compound; space group; experiment; theory; formation energy [eV/atom]
SrIr2BeB; P4/mmm; -; DFT (r2SCAN); -0.61
CsAl3Sb2Te2; C2/c, monoclinic; -; r²SCAN+rVV10; -0.58
Pd2CuAg; R-3m, rhombohedral; -; DFT (r2SCAN); -0.07
Na3ScCl6; P1, triclinic; -; r²SCAN+rVV10; -2.27
ordered Mg0.5Cd0.5S; Pna21, orthorhombic; -; r²SCAN+rVV10; -1.23
Sr3Rh2Bi3; Cmcm, orthorhombic; -; r²SCAN+rVV10; -0.72
Na6HgTe3; I4/mmm, tetragonal; -; r²SCAN+rVV10; -0.96
Na2CrO4; R-3, rhombohedral; Na2CrO4 (Cmcm): formation enthalpy = -317.6 kcal/mol (298 K); r²SCAN+U; -1.97
ZrTi2N3; P3112, trigonal; -; DFT (r2SCAN); -1.88
Mg3ZnTeSe3; P3m1, trigonal; -; r²SCAN+rVV10; -1.21
ordered Mg2.5Zn0.5N2; Pmmn, orthorhombic; -; hybrid DFT (HSE06); -0.57
Ni3InN; Cmcm, orthorhombic; -; DFT (r2SCAN); 0.01
ScB2C; Pbam; -; DFT (r2SCAN); -0.66
MoBe12; I4/mmm; -; DFT (r2SCAN); -0.13
WRu3; P-6m2, hexagonal; -; DFT (r2SCAN); 0.08
1T-CrTe2; -; -; r²SCAN+rVV10; -0.36
Li2Mg3F8; P43212; -; r²SCAN+rVV10; -3.54
Ca15ZnO16; P42/nmc, tetragonal; -; r²SCAN0; -2.69
GdY2Sc2ZrO8(O2)2; Cm, monoclinic; -; DFT (r2SCAN); -3.18
TiTaMoC3; Cmcm, orthorhombic; -; DFT (r2SCAN); -0.65
Hf3ZnC2Bi; C2/m, monoclinic; -; DFT (r2SCAN); -0.77
BeP2; C2/c, monoclinic; -; DFT (r2SCAN); -0.40
Mg35Se; P3m1, trigonal; -; DFT (r2SCAN); -0.02
SrNiO2; Pmmn, orthorhombic; -; r²SCAN+U; -2.08
SnH6C2P2O6; P63; -; optB86b-vdW; -1.18
Au6In5GeSe12; P1, triclinic; -; DFT (r2SCAN); -0.40
Mg2ZrN2; P-3m1, trigonal; -; r²SCAN+rVV10; -1.25
ordered Sc1.5In0.5N; P63/mmc, hexagonal; -; DFT (r2SCAN); -1.64
CuZn4AlS6; P21, monoclinic; -; hybrid DFT (HSE06); -0.97
Ga2Se5; C2, monoclinic; -; r²SCAN+rVV10; -0.47
CuMgHgAlTe4; I-4, tetragonal; -; DFT (r2SCAN); -0.51
ScTaAl2; I4/mmm, tetragonal; -; DFT (r2SCAN); -0.30